According to DFT-LDA, Sc/F co-substituted tetragonal ZrO₂ of space group P42/nmc, with Sc on 3.12% of cation sites and F on 1.56% of anion sites (stress-free, one quasi-random Zr31ScO63F cell) (remark: the same calculation in r2SCAN+rVV10 missed its lab check) has an energy above the polar orthorhombic phase (Pca2_1) of 15.5 meV per formula unit. At the r2SCAN meta-GGA level, an O atom (bonded to 3 In; to 4 In without the defect; 3.24 Å from the defect) at an O vacancy holding one H (charge -1; as H on metal; the missing O was bonded to 2 In and 1 Ga; nearest metals In at 1.7 Å, In at 1.8 Å, In at 2.1 Å, In at 3.0 Å and In at 3.6 Å) in amorphous In-Ga-Zn oxide (In:Ga:Zn = 4:1:1) (remark: not checked against measurements; a learned potential made the glass; it may ionize in a larger cell; metals trap two of the electrons, and in HSE06 such forms are almost never as stable as charge +1; without the cell's charged background, about 0.2 eV higher per unit of positive charge; with the core hole its sign may differ) shows an initial-state chemical shift of the O 1s binding energy from its mean in the defect-free film of -0.46 eV and an initial-state oxygen 1s core-electron binding energy minus that of the same atom without the defect of -0.19 eV. At the r2SCAN ΔSCF on r2SCAN+rVV10 geometries level, a surface Al atom (bonded to 5 O, and to N of the adsorbate; 1.9 Å below the adsorbate-free surface's top heavy atom) beside intact adsorbed HNEtMe on amorphous Al₂O₃ with 7.2 OH groups/nm² (coverage 0.90 per nm²) (remark: one small patch, and a learned potential made the glass; the surface is metastable, as it has a lower form) shows an E_B(Al 2p3/2) − E_B(substrate Al 2p3/2) of 0.46 eV, an Al 2p3/2 initial-state shift vs. the substrate line of 0.41 eV and a final-state relaxation term in BE(Al 2p3/2) − BE(substrate Al 2p3/2) of 0.05 eV. According to PBE0-D3(BJ)//ωB97X-D3(BJ), the gas-phase dissociation HfH(NMe2) → Hf(NMe2) + H (remark: not checked against measurements; the spin-orbit correction may lower a closed shell slightly too much) has a bond dissociation energy at 0 K of 2.85 eV. According to RPBE on r2SCAN geometries, Ru diffusion by exchange with a vacancy in tungsten disilicide (space group No. 139) (on W's site, paired with a vacancy of W, rich limits set by the pure elements or spontaneous vacancies, ignoring other compounds) (remark: the same calculation in r2SCAN missed its lab check; may not be converged with the cell's size; an upper bound; diffusion in real samples may be far faster) has an activation energy of diffusion with equilibrium vacancies, W-rich of 9.02 eV and an activation energy of diffusion with equilibrium vacancies, Si-rich of 8.11 eV. According to PBEsol with a finer k-mesh on r2SCAN+rVV10 geometries, a tetragonal P4mm PbTiO₃(001) ferroelectric capacitor with Pt(001) electrodes under short-circuit boundary conditions (17 cation planes thick, ending in TiO2, fcc Pt strained to fit the film, abrupt single-domain model, with Hf in place of all the outermost cations at its top interface, polarized toward the top interface) (remark: the same calculation in HSE06 missed its lab check; a band edge may be pinned at the Fermi level) has a φ_Bn at the interface where P points from the electrode into the film of 0.89 eV, a φ_Bn at the interface where P points from the film into the electrode of 1.40 eV, a hole SBH at the interface on the tail side of the polarization vector of 0.84 eV and a Schottky barrier for holes Φ_Bp (P toward the contact) of 0.33 eV. At the HSE06 hybrid DFT level, Znᵢ in IGZO (space group No. 10) (with its cations ordered, in its lowest form at each charge) (remark: the same atoms are lower as another defect; not checked against measurements) shows a relaxation volume (charge state +2, electron reservoir at the VBM) of 21.1 Å3, a V_rel (q = +2, E_F = CBM) of 28.4 Å3, a change in formation energy per unit tensile biaxial strain in the (001) plane for charge state +2 with the Fermi level at the valence band maximum of 194 meV/% and a formation energy change per unit tensile strain under [100] uniaxial stress, q = +2, E_F at the valence band maximum of 20 meV/%. According to ωB97X-D3(BJ), gaseous Al(OH2) (name: aquaaluminium) (remark: a structure keeps a stray imaginary mode; the neutral has a lower form) has a vibrational wavenumber in the harmonic approximation (mode 2 out of 6, lowest first) of 201 1/cm, a vibrational wavenumber in the harmonic approximation (mode 3 out of 6, lowest first) of 310 1/cm, a vibrational wavenumber in the harmonic approximation (mode 4 out of 6, lowest first) of 1597 1/cm, a vibrational wavenumber in the harmonic approximation (mode 5 out of 6, lowest first) of 3816 1/cm and a vibrational wavenumber in the harmonic approximation (mode 6 out of 6, lowest first) of 3931 1/cm. According to rev-vdW-DF2//r2SCAN+rVV10, ethylenediamine adsorbed on α-cristobalite SiO2(101) with 4.9 single silanols per nm² (coverage 0.61 per nm², intact) (remark: the same calculation in r2SCAN+rVV10 missed its lab check) has an adsorption energy, defined as E(adsorbate/surface) − E(surface) − E(free adsorbate) of -1.11 eV. According to r2SCAN+rVV10, CHF₃ on p(2×1)-O/W(110), 0.5 ML O in threefold hollows (coverage 0.88 per nm², intact) has a total Bader charge summed over the adsorbate atoms, net of nuclear charge of -0.03 e and a ΔΦ of -0.01 eV. At the r2SCAN meta-GGA level, a Ga atom (neighbours O at 1.79, 1.82, 1.89 and 1.90 Å; nearest metal Ga at 2.89 Å; 4.61 Å from the defect) at an O vacancy holding two H (charge +1; as H2; the missing O was bonded to 3 Ga; nearest metals Ga at 1.7 Å, Ga at 2.6 Å, Ga at 2.8 Å, Ga at 2.9 Å and Ga at 3.4 Å) in amorphous Ga-Zn-O with Ga:Zn = 5:1 (remark: a learned potential made the glass; this form is never the stable one in HSE06) shows an atomic s spin population ρ_s in the PAW sphere of 0.001 electrons, an atomic p spin population (PAW sphere) of 0.001 electrons and a d spin density integrated over the atom's PAW sphere of 0.000 electrons. According to rev-vdW-DF2, GaCl₃ on clean Mo(110) (coverage 0.89 per nm², reacted: split into Ga (on Mo) and 3 × Cl (on Mo), 3 Ga-Cl bonds opened) (remark: the same calculation in r2SCAN+rVV10 missed its lab check; counts from the monomer, though the vapour can be largely dimers) has a reaction energy for chemisorption from the gas, with reaction at the surface (negative = exothermic) of -5.58 eV. At the r2SCAN+rVV10 level, polar orthorhombic (Pca21) ZrO₂ with Si on 6.25% of the cation sites ((111) film at -1% biaxial strain, one quasi-random Zr30Si2O64 cell, single domain, axis 1 the long one and 3 along the polarization as counted from fluorite) (remark: not checked against measurements) shows a d33,eff of a clamped film along the film normal of -5.54 pm/V. According to PBE0-D3(BJ)/SMD//B3LYP-D4, Si–N bond scission by N(CH₃)₄⁺/OH⁻ in water for the Si(OH)₃-NHSiH₃ cluster model of silicon nitride (3 further explicit waters, etchant at 1 mol/L, its parts already together, associative path) (remark: this method missed its lab check; ωB97M-V's Si-N barriers are far below those from measured etch rates) has a largest free energy barrier at 25 °C measured from the reactants or any preceding minimum of 62.2 kJ/mol and a log10 of the per-bond transition state theory rate in s⁻¹ at 25 °C with 1 M preformed etchant complex of 1.9. At the DLPNO-CCSD(T)/CBS//B3LYP-D4 plus ωB97M-V/SMD solvation level, the process NH₂OH + Si(OH)₃(CH₂SiH₃) → SiH₃(CH₃) + Si(OH)₃(ONH₂) in the aqueous phase (undissociated molecules at 1 mol/L in pure water, no explicit solvent) (remark: checked against only a few measurements) shows a Δ_rG(25 °C) of -83.2 kJ/mol. According to scalar-relativistic PBE0, an isolated pair of neutral Cr and Cu atoms (lowest electronic state found, relative to the separate atoms) (remark: not checked against measurements) has an interaction potential at an internuclear distance of 2 Å of -0.531 eV and an interaction potential at an internuclear distance of 2.2 Å of -1.154 eV. At the ωB97M-V//PBE0-D3(BJ) level, the gas-phase reaction Fe(cod)(CO)3 → Fe(CO)3 + cod (cod: 1,5-cyclooctadiene) (remark: not checked against measurements; unsure, as CCSD(T) disagrees) shows a bond dissociation enthalpy at 298 K of 185.5 kJ/mol, a reaction free energy at 298 K and 1 bar of 118 kJ/mol, a reaction free energy at 500 K and 1 bar of 71 kJ/mol and a reaction free energy at 700 K and 1 bar of 26 kJ/mol. At the r2SCAN+rVV10//rev-vdW-DF2 level, CHCHC* decomposition to CHCC* + H* on the Si termination of C49-TiSi₂(021) in the a < c < b cell setting (remark: not checked against measurements) shows a ΔE of reaction with adsorbates at infinite separation of 0.39 eV. According to r2SCAN meta-GGA, gallium arsenide (space group No. 216) (in tension along [221], other stresses relaxed) has a shortest Ga–As bond length at peak stress among bonds present in the unstrained crystal of 2.45 Å and a maximum Ga–As bond length at peak stress (bonds as defined in the unstrained crystal) of 2.80 Å. At the CCSD(T)//PBE0-D3(BJ) level, the gas-phase reaction GeH4 → GeH2 + H2 (remark: the same calculation in ωB97M-V missed its lab check) shows a single-step enthalpy barrier at 298 K of 205.1 kJ/mol. At the ωB97M-V//PBE0-D3(BJ) level, the gas-phase reaction Zr(NMe2)4 + NH3 → Zr(NH2)(NMe2)3 + HNMe2 (remark: not checked against measurements; the barrier from the reactants' complex may be much higher) shows a one-step barrier height in enthalpy at 298 K with respect to the free reactants of 9.2 kJ/mol, an apparent Gibbs free energy barrier of the single step at 298 K and 1 bar, relative to infinitely separated reactants of 60 kJ/mol, an apparent Gibbs free energy barrier of the single step at 500 K and 1 bar, relative to infinitely separated reactants of 92 kJ/mol and an apparent Gibbs free energy barrier of the single step at 700 K and 1 bar, relative to infinitely separated reactants of 124 kJ/mol. At the rev-vdW-DF2 level, cyclo-[C(CH₂CH₃)(Si)CHCHCHCH] on Si-terminated CoSi₂(111) shows a shortest Si(adsorbate)–Si(surface) bond length of 2.46 Å, a nearest-neighbour Si_ads–Co_surf distance of 2.50 Å, a max. C-C bond length (adsorbate) of 1.53 Å and a carbon–silicon bond length in the adsorbate of 1.98 Å. According to HSE06 on r2SCAN geometries, an O atom (bonded to 1 In and 3 Zn; 3.06 Å from the defect) at an O vacancy (charge +2; the missing O was bonded to 1 In, 1 Ga and 2 Zn; nearest metals Zn at 2.0 Å, Ga at 2.1 Å, In at 2.3 Å, Zn at 2.8 Å and Zn at 3.0 Å) in amorphous 5:1:6 indium-gallium-zinc oxide (remark: such values missed their lab check; a learned potential made the glass) has a NQCC C_Q for ¹⁷O of 1.68 MHz. According to HSE06 on r2SCAN+rVV10 geometries, polar orthorhombic (Pca21) ZrO₂ with Ce on 6.25% of the cation sites ((111) film at +3% biaxial strain, one quasi-random Zr30Ce2O64 cell, uniform polarization reversal with oxygen crossing the cation planes, through Pbcm) has a calculated E_gap (at the transition state) of 3.75 eV. At the optB88-vdW//rev-vdW-DF2 level, TiI adsorbed on N/Ti-terminated TiN(100) (remark: the same calculation in rev-vdW-DF2 missed its lab check) shows a formation energy w.r.t. Ti(s) + HI(g) + H₂(g) of -0.81 eV. According to r2SCAN with HSE06 band edges, Zr_Al in rhombohedral aluminum fluoride (remark: this method missed its lab check) has a highest thermodynamically stable charge state of 1 e and a lowest stable defect charge state of -1 e. At the HSE06+rVV10 on r2SCAN+rVV10 geometries level, one Zr atom on free-standing pristine monolayer 1H-MoSe2 (remark: not checked against measurements; a trap on the path costs more to leave; assumes that the spin changes freely; this method shows no barrier at that structure) shows a penetration barrier through the sheet from the landing site of -0.02 eV. At the ωB97M-V//ωB97X-D3(BJ) level, the reaction RuCl₂(CO)⁺(g) → RuCl₂⁺(g) + CO(g) (remark: not checked against measurements; a ground state's spin is unsure) shows a reaction energy for dissociation at 0 K of 1.63 eV. According to r2SCAN with half a core hole, an O atom (neighbours Zn at 1.96 Å (which has 4 O), Zn at 1.99 Å (4 O), Zn at 2.06 Å (5 O), In at 2.12 Å (5 O)) in amorphous In-Zn-O with In:Zn = 1:3 (defect-free, quenched sample 2, 1 eV broadening, energy scale calibrated to ZnO's measured peak) (remark: not checked against measurements; a learned potential made the glass) has a maximum cross-section σ_max of the 1st of 2 O K-edge absorption peaks of 1.01 Mb and a σ_peak (O K-edge, 2nd of 2 peaks) of 0.88 Mb. According to LAK on r2SCAN geometries, a Ga atom (with a share of the trapped electrons; neighbours O at 1.87, 1.91 and 1.97 Å; nearest metal Ga at 2.54 Å; 3.46 Å from the defect) at interstitial H (charge -1; as a hydroxyl; nearest metals Ga at 2.4 Å, In at 2.7 Å, In at 2.8 Å, Ga at 3.1 Å and Zn at 3.4 Å) in amorphous 1:3:2 indium-gallium-zinc oxide (remark: such values missed their lab check; a learned potential made the glass; metals trap two of the electrons, and in HSE06 such forms are almost never as stable as charge +1; the sign means little, as η is near 1) has a C_Q(⁷¹Ga) of 18.8 MHz and a quadrupole asymmetry parameter η of 1. According to DD-r2SCAN, Ni_In in c-indium oxide (in its lowest form at each charge) (remark: not checked against measurements) has a (+/0) defect level above the top of the valence band of 1.31 eV, a ∂(ε(+1/0) − E_VBM)/∂P of 20 meV/GPa and a d[E_C − ε(+1/0)]/dP of 15 meV/GPa. At the r2SCAN meta-GGA level, O grain-boundary diffusion in fcc Cu along the Σ5 (310)[001] symmetric tilt boundary (remark: this method missed its lab check) shows an energy difference between substitutional O and the most stable state of O there of 0.21 eV and a relative energy of interstitial O, referenced to the most stable O state there of 0.00 eV.